## α-cristobalite SiO2(101) with 4.9 single silanols per nm², reaction O-SiH3* + glycol → O-SiH2(OCH2CH2OH)* + H2 (co-reactant's ligand exchange; following O-H* + SiH3(NiPr2) → O-SiH3* + HNiPr2; the grafted Si is bonded to one O of the surface), 1.63 nm² cell
r2SCAN+rVV10 results
highest occupied level of the slab relative to the vacuum level before the reaction: -8.12 eV
vacuum-aligned lowest empty level of the slab before the surface reaction: -1.52 eV
Δμz per cell at the TS relative to the surface before reaction (z along the outward normal): 0.48 e Å

## m-hafnium(IV) oxide, Ta_{Hf}-La_{Hf} pair, charge +1, spin 1/2, about C1 symmetry, nucleus: Hf with 7 O at 2.02 to 2.23 Å, 3.12 Å from the atom with the most spin
r2SCAN on HSE06 geometries results
Voronoi spin population of the atom: -0.004 electrons

## aqueous oxidation of the Si-Si bond of SiH(OSiH3)(SiH3)-SiH3 (a cluster model of silicon's native oxide) by H2SO5, stepwise oxidation mechanism, with 3 additional explicit waters, etchant as a preformed complex at 1 M
ωB97M-V/C-PCM//B3LYP-D4 results
remark: this method missed its lab check; the change with temperature is unreliable
log10 of the per-bond transition state theory rate in s⁻¹ at 80 °C with 1 M preformed etchant complex: -4.8
log10 of the per-bond transition state theory rate in s⁻¹ at 130 °C with 1 M preformed etchant complex: -3.8

## the reaction Mo((CH3)3CN)2(N(CH3)2)2* → Mo((CH3)3CN)2(N(CH3)2)* + N(CH3)2* on Mo(110) precovered with 5.7 CH3 per nm², 1.75 nm² cell
harmonic transition-state theory on rev-vdW-DF2 results
remark: this method missed its lab check on clean surfaces' barriers; the saddle has no imaginary mode on a rigid slab; getting through the layer probably has a higher barrier; may be too fast, as any rise to the separated fragments isn't counted
base-10 logarithm of the forward reaction rate constant in s⁻¹ at 200 °C: -0.1
base-10 logarithm of the forward reaction rate constant in s⁻¹ at 300 °C: 0.9
base-10 logarithm of the forward reaction rate constant in s⁻¹ at 400 °C: 1.6
log10 of the reactive sticking coefficient at 300 °C, neglecting site blocking by the layer: -11.3

## bare NiSi(010), in the setting Pnma, whose b is the shortest axis, C atom (bonded to H, 2 C and Co; one of 5 alike) of intact adsorbed CoCp2, coverage 0.89 per nm²
PBEsol ΔSCF on r2SCAN+rVV10 geometries results
remark: its lab check passed, but had no case like this; the thin slab distorts; the surface is metastable, as it has a lower form; partly dissociated, with a bond stretched by over 18%; a bond of the surface opens
EB(C 1s) (EF = 0, calibrated to one experimental line): 284.68 eV

## tungsten monocarbide [P6̄m2, #187], boron trapped by the carbon vacancy, B coordinated by 6 W and 2 C
r²SCAN results
ħω_min of the three B normal modes (frozen host): 83 meV
energy quantum of the second-highest of the three localised boron vibrations with the host held fixed: 83 meV
highest vibrational mode energy ħω of B (host atoms fixed): 93 meV

## alpha-aluminum(III) oxide [R3̄c, #167], Mg_{Al}-C_{Al} pair, charge +2, spin 1, about C1 symmetry, nucleus: O with 4 Al at 1.86 to 2.03 Å, 2.5 Å from the atom with the most spin
r2SCAN on HSE06 geometries results
remark: the sign means little, as η is near 1
oxygen-17 quadrupole coupling constant (QCC): 0.78 MHz

## (0001) surface of β-Si₃N₄ bearing 6.0 NH₂ and 6.0 NH per square nanometer, band of the Si-N stretch of NH2 bonded to Hf and Si (4 modes per cell) at the reacting site after the step N-H* + Hf(OMe)4 → N-Hf(OMe)3* + MeOH, 1.5 nm² supercell
GGA-PBEsol results
remark: the product may have lower forms
⟨d⟩ of the stretching bonds: 1.754 Å

## reaction Rh(EtCp)(chd)* + O* → Rh(cyclo[CH2CHCHCHCHCH])(EtCp)* + OH* on Rh(111) precovered with 7.6 O per nm², 1.57 nm² cell, chd: 1,3-cyclohexadiene
optB88-vdW//rev-vdW-DF2 results
remark: the same calculation in rev-vdW-DF2 missed its lab check on clean surfaces' barriers; the layer rearranges into a lower form than its reference; includes a transfer of charge that depends on the cell, and is probably overstated; the layer has a lower arrangement that the search missed; the search may have missed a lower arrangement of the layer
activation energy relative to the separately adsorbed reactants: 0.68 eV

## amorphous In-Zn-O with In:Zn = 1:2, Zn atom (bonded to 4 O; 2.63 Å from the defect) at interstitial H (charge -1; as a hydroxyl; nearest metals Zn at 2.2 Å, In at 2.5 Å, Zn at 2.5 Å, Zn at 2.6 Å and Zn at 2.7 Å)
r²SCAN results
remark: such values missed their lab check; a learned potential made the glass; it may ionize in a larger cell; metals trap two of the electrons, and in HSE06 such forms are almost never as stable as charge +1; includes a lasting rearrangement of the glass
nuclear quadrupole coupling constant C_Q of ⁶⁷Zn: 22.2 MHz
η (EFG): 0.59

## near-interface V_P, fully strained (pseudomorphic) In₀.₅Ga₀.₅P on GaAs(001), at a depth of 0.7 Å in the In₀.₅Ga₀.₅P from interface 1, with 3 Ga + 1 In as nearest neighbors
HISS results
remark: one site in one model; not converged with the cell's size; the same calculation in HSE06 missed its lab check
Hubbard U of the defect level, U_eff, with q = 0 as the middle charge state: 0.04 eV
Hubbard U of the defect level, U_eff, with q = -1 as the middle charge state: 0.59 eV

## a-In–Ga–Zn–O with cation ratio In:Ga:Zn = 1:1:2, In atom (bonded to 5 O; to 6 O without the defect; 2.34 Å from the defect) at an O vacancy (charge +2; the missing O was bonded to 2 In and 2 Zn; nearest metals Zn at 2.3 Å, In at 2.3 Å, In at 2.3 Å, Zn at 2.8 Å and Zn at 3.2 Å)
LAK on r2SCAN geometries results
remark: such values missed their lab check, which had only other elements; a learned potential made the glass
C_Q (e²qQ/h) of ¹¹⁵In: -224 MHz

## reaction SiH3N(CH3)2* → N(CH3)2* + SiH3* on Ni-terminated δ-Ni2Si(100) (axes b < a < c) precovered with 5.7 Cl per nm², 1.05 nm² surface supercell
harmonic transition-state theory on r2SCAN+rVV10//rev-vdW-DF2 results
remark: the same calculation in rev-vdW-DF2 missed its lab check on clean surfaces' barriers; the layer rearranges into a higher form than its reference, and a lower one may exist; may be too fast, as any rise to the separated fragments isn't counted
log10 of the reactive sticking coefficient at 300 °C, neglecting site blocking by the layer: 0.0

## beta-gallium sesquioxide, P_{O} defect, on the O site with 4 Ga neighbours at a mean 2.01 Å, and after taking an electron on the O site with 3 Ga neighbours at a mean 1.87 Å, net spin 0 μB at charge +7 and 1 μB at charge +6
HISS + one-dimensional multiphonon theory with HSE06 coupling results
remark: it has rearranged away from the named sites; the same atoms are lower as another defect; one charge is never the lowest (negative U); an unsure charge correction; one vibration describes it poorly; from an extrapolated curve; near or past the s-wave limit, so it only shows fast capture; such values missed their lab check badly, and real capture can be far faster
direct nonradiative multiphonon electron capture cross section at T = 300 K, initial charge state +7: 9.3e-12 cm²

## Si₂Cl₆* on Co/Si-terminated CoSi(100) bearing 2.6 pre-adsorbed N,N′-dimethylacetamidinate (Me-amd) ligands per nm², 1.56 nm² cell, Me-amd: N,N'-dimethylacetamidinate
r2SCAN+rVV10//rev-vdW-DF2 results
remark: the same calculation in rev-vdW-DF2 missed its lab check on clean surfaces; an adsorbed state may be short-lived; the slab's lower magnetic state isn't used; the clean surface's cell may differ in width
coverage-induced change in adsorption energy from the clean surface (positive if weaker): 0.38 eV

## amorphous In-Zn-O with In:Zn = 5:1, In atom (bonded to 5 O; 3.83 Å from the defect) at an O vacancy (charge +2; the missing O was bonded to 4 In; nearest metals In at 2.1 Å, In at 2.4 Å, In at 2.6 Å, In at 3.1 Å and In at 3.1 Å)
LAK on r2SCAN geometries results
remark: such values missed their lab check, which had only other elements; a learned potential made the glass; the sign means little, as η is near 1
C_Q (e²qQ/h) of ¹¹⁵In: -199 MHz

## Sn(NMe2)4 adsorbed on bare Cu(100), coverage 0.99 per nm², intact
r2SCAN+rVV10 results
remark: partly dissociated, with a bond stretched by over 18%; at best metastable, as a reacted form is lower in r2SCAN+rVV10
net charge of the adsorbed species by Bader partitioning: -0.55 e
ΔWF on adsorption: -0.64 eV

## dissociative step H₂* → 2 H* on the Ir(211) slab precovered to 2.2 hfac nm⁻², 1.82 nm² cell, hfac: hexafluoroacetylacetonate
RPBE//rev-vdW-DF2 results
remark: the saddle is mainly another motion than the bond's breaking
reverse barrier referenced to the products adsorbed separately: 1.03 eV

## gaseous NbCl5(OH2), name: aquapentachloroniobium
binary-encounter-Bethe (BEB) theory on G0W0 levels//ωB97X-D3(BJ) results
remark: not checked against measurements
total ionization cross section at an incident electron energy of 12 eV: 0.431 Å²
total ionization cross section at an incident electron energy of 15 eV: 3.59 Å²
total ionization cross section at an incident electron energy of 20 eV: 9.56 Å²
total ionization cross section at an incident electron energy of 30 eV: 17.3 Å²
total ionization cross section at an incident electron energy of 50 eV: 23.3 Å²
total ionization cross section at an incident electron energy of 70 eV: 24.3 Å²

## reaction cyclo[CCH₂CH₂CHCHCH₂CH₂CH]* → cyclo[CCH₂CHCHCHCH₂CH₂CH]* + H* on Al/Cu-terminated θ-CuAl₂(101)
r2SCAN+rVV10//rev-vdW-DF2 results
remark: the same calculation in rev-vdW-DF2 missed its lab check
activation barrier relative to the adsorbed reactant: 0.86 eV

## a-In–Ga–Zn–O with cation ratio In:Ga:Zn = 2:1:3, Ga atom (with a share of the trapped electrons; neighbours O at 1.88, 2.00, 2.08 and 2.13 Å; nearest metal In at 2.86 Å; 1.88 Å from the defect) at an O vacancy holding one H (charge -1; as H on metal; the missing O was bonded to 2 In and 1 Ga; nearest metals In at 1.9 Å, Ga at 1.9 Å, In at 2.4 Å, Zn at 2.6 Å and Zn at 3.3 Å)
r²SCAN results
remark: not checked against measurements; a learned potential made the glass; it may ionize in a larger cell; metals trap two of the electrons, and in HSE06 such forms are almost never as stable as charge +1; without the cell's charged background, about 0.2 eV higher per unit of positive charge; with the core hole its sign may differ
Ga 1s binding energy shift in the initial-state approximation, relative to the Ga mean in the pristine film: 0.13 eV
initial-state ΔBE(Ga 1s) vs. the same atom without the defect: 0.26 eV

## amorphous In-Ga oxide (In:Ga = 1:1), H atom (neighbours Ga at 1.61 Å (which has 3 O), In at 2.07 Å (5 O); nearest O at 2.57 and 2.65 Å) at an O vacancy holding one H (charge 0; as H on metal; the missing O was bonded to 1 In and 2 Ga; nearest metals Ga at 1.8 Å, In at 2.1 Å, Ga at 2.8 Å, In at 3.5 Å and Ga at 3.7 Å)
HSE06 on r2SCAN geometries results
remark: not checked against measurements; a learned potential made the glass; it may ionize in a larger cell; this form is never the stable one in HSE06
isotropic hyperfine coupling a_iso(¹H): 17.9 MHz
¹H hyperfine coupling tensor principal component (smallest in magnitude): 14.0 MHz
intermediate-magnitude principal value of the ¹H hyperfine tensor: 15.3 MHz
principal hyperfine parameter Aii of ¹H (largest in magnitude): 24.4 MHz

## surface decomposition of CO₂* to CO* + O* on the Al termination of Ni₂Al₃(101̄1)
r2SCAN+rVV10//rev-vdW-DF2 results
remark: the same calculation in rev-vdW-DF2 missed its lab check
activation barrier relative to the adsorbed reactant: 0.69 eV
TS energy vs. gas-phase reactant: -1.37 eV

## hafnon (hafnium(IV) silicate), vanadium-for-Hf substitution, charge 0, spin 1/2, about D2d symmetry, nucleus: Hf with 8 O at 2.11 to 2.27 Å, 3.58 Å from the atom with the most spin, mean of 4 alike
r2SCAN on HSE06 geometries results
remark: hardly checked against measurements for such a metal; the isotropic part lacks core polarization
isotropic component of the ¹⁷⁷Hf hyperfine tensor: 1.11 MHz
¹⁷⁷Hf anisotropic hyperfine parameter b (A∥ = a + 2b): -0.16 MHz